DFT results

We ran r2SCAN on Nb14WIr [Cmmm] and found that its ΔE_f is -0.1 eV atom⁻¹. When BaAuAl [P2_13] is calculated with r2SCAN, the ΔE_f is -0.7 eV atom⁻¹. When Zr2TiIr9 [P4/mmm] is calculated with r2SCAN, the ΔE_f is -0.8 eV atom⁻¹. We ran r2SCAN on Zn6Ga2Al [P-1] and found that its ΔE_f is 0.1 eV atom⁻¹. When PuO2Cl2 [Pnma] is calculated with r²SCAN+U, the ΔE_f is -2.1 eV atom⁻¹. When BaTi6O11 [Cmc21] is calculated with r²SCAN+U, the ΔE_f is -3.2 eV atom⁻¹. We ran r2SCAN on YPt3Sn [I4mm] and found that its ΔE_f is -0.9 eV atom⁻¹. When Fe2AsSe3 [Pm] is calculated with r2SCAN, the ΔE_f is -0.3 eV atom⁻¹. When Ba2PdAu3Bi4 [P-4m2] is calculated with r²SCAN+rVV10, the ΔE_f is -0.6 eV atom⁻¹. We ran r²SCAN+U on Rb7GdFe6O2(PO4)8 [P-1] and found that its ΔE_f is -2.4 eV atom⁻¹. When KAc2TaO6 [C2/m] is calculated with r2SCAN, the ΔE_f is -3.3 eV atom⁻¹. When MnPt5Zn6 [Cmmm] is calculated with r2SCAN, the ΔE_f is -0.6 eV atom⁻¹. We ran r2SCAN on K2AcNpO6 [P2_1/c] and found that its ΔE_f is -2.8 eV atom⁻¹. When La3Sb [Pm-3m] is calculated with r²SCAN+rVV10, the ΔE_f is -0.7 eV atom⁻¹. We ran r²SCAN+rVV10 on C8H7BrO [Cc] and found that its ΔE_f is -0.1 eV atom⁻¹. When TlSr2RuO6 [C2/m] is calculated with r2SCAN, the ΔE_f is -1.9 eV atom⁻¹.